[PET-OMat-S (machine-learned potential)] Pd3PtS8 [C2/m] (remark: doubtful: the cell and its end members may not have kept one structure): mixing energy relative to PtS2 and PdS2 in the Pnnm structure = 5.585 meV atom⁻¹